Task: estimate the r²SCAN+U result for NaLaMn2O6 [R32, rhombohedral].
Answer: energy of formation -2.40 eV/atom

Q: What does r2SCAN give for BaPd3Ge2 [Imma, orthorhombic]?
A: The density is 8.51 g/cm³, the energy above competing phases is 38 meV/atom, the cohesive energy is 4.34 eV/atom and the states at Fermi level is 0.48 per eV per atom.

Q: What does r2SCAN give for Li3Mn2GeAs [P4mm, tetragonal]?
A: The theoretical least direct gap is 1.23 eV.

Task: estimate the r2SCAN result for BaH(BH4) [Pmmn, orthorhombic].
Answer: density 3.28 g/cm³, energy above competing phases -19 meV/atom and cohesive energy 3.36 eV/atom

Task: estimate the PBE result for Ir2HfGe [P63/mmc].
Answer: density 15.63 g/cm³, energy above competing phases 78 meV/atom, cohesive energy 6.87 eV/atom and states at Fermi level 0.61 per eV per atom

Task: estimate the r²SCAN+rVV10 result for BeIn2At4 [Fddd, orthorhombic].
Answer: density 6.01 g/cm³ and energy above competing phases 73 meV/atom

Q: What does r²SCAN+D4 give for IrBr3 [R-3]?
A: The density is 6.77 g/cm³.
As measured, IrBr3 (monoclinic, C2/m) has a density of 6.82 g/cm³ (298 K).

Task: estimate the r²SCAN+U result for Na2NiFeO4 [P2/c, monoclinic].
Answer: largest atomic moment 3.96 μB, magnetisation 0.00 T and lead of parallel spins over the best other order -24 meV per magnetic atom

Q: What does G0W0 with the Bethe-Salpeter equation (from r²SCAN) give for Cs3PO4 [I-42m]?
A: The energy of the lowest direct exciton by G0W0 and the Bethe-Salpeter equation is 5.56 eV and the theoretical binding energy of the exciton that the optical gap counts is 0.76 eV.

Q: What does r2SCAN give for Fe3Cr8S16 [C2/m, monoclinic]?
A: The energy of formation is -0.90 eV/atom.

Task: estimate the r2SCAN result for Li3BiO3 [R-3, rhombohedral].
Answer: net moment 0.00 μB/atom

Q: What does HSEsol give for Cs3SbS3 [P2_13, cubic]?
A: The theoretical band gap is 3.47 eV.

Q: What does HSE06 give for Cs2PdF4 [I4/mmm, tetragonal]?
A: The theoretical least direct gap is 4.61 eV.

Task: estimate the r2SCAN result for NaCdOF [P4/mmm].
Answer: net moment 0.00 μB/atom

Q: What does HSE06 give for LiBaSeF [P4/nmm, tetragonal]?
A: The theoretical least direct gap is 4.13 eV.

Task: estimate the r2SCAN result for K2NiSb2 [Cmcm].
Answer: volume 33.5 Å³/atom

Q: What does r2SCAN give for MnBeSi [Imm2] (no spin)?
A: The shear modulus is 121 GPa and the Young's modulus is 303 GPa.

Task: estimate the r2SCAN result for Ta3Ir13P2 [P4/mmm, tetragonal].
Answer: energy of formation -0.66 eV/atom

Q: What does r2SCAN give for YGa3 [P6_3/mmc, hexagonal]?
A: The density is 6.45 g/cm³, the energy above competing phases is 6 meV/atom, the cohesive energy is 3.74 eV/atom and the states at Fermi level is 0.25 per eV per atom.

Q: What does r²SCAN+U give for Cr3O2 [C2/m, monoclinic]?
A: The largest atomic moment is 3.07 μB, the magnetisation is 0.00 T, the size of the spin polarisation at Fermi level is 0.0 % and the lead of parallel spins over the best other order is -370.9 meV per magnetic atom.

Task: estimate the r²SCAN+U result for NiReO4 [P2_1/c, monoclinic].
Answer: spin polarisation of a current along its best direction 0.0 %, largest altermagnetic splitting 0.00 eV, mean altermagnetic splitting 0.000 eV and lead of the best altermagnetic order over the best other -6.9 meV per magnetic atom

Task: estimate the HSE06 result for Lu2CCl2 [P-3m1].
Answer: theoretical band gap 1.77 eV

Task: estimate the r2SCAN result for MgP2 [P2_1/c, monoclinic].
Answer: electronic permittivity by r2SCAN 7.42

Task: estimate the r2SCAN result for V3Cr3BP2 [P-62m, hexagonal] (NSP calculation).
Answer: shear modulus 148 GPa and Young's modulus 373 GPa